First-principles data

Task: estimate the LAK on r2SCAN geometries result for an In atom (bonded to 5 O; to 6 O without the defect; 3.95 Å from the defect) at an O vacancy holding two H (charge +2; as one H on metal and a hydroxyl; the missing O was bonded to 1 In, 1 Ga and 2 Zn; nearest metals Ga at 1.8 Å, Zn at 2.1 Å, In at 2.3 Å, Zn at 2.5 Å and Zn at 3.3 Å) in a-InGaZnO4 (cooling rate 270 K/ps) (remark: such values missed their lab check, which had only other elements; a learned potential made the glass).
Answer: quadrupole coupling C_Q of ¹¹⁵In -313 MHz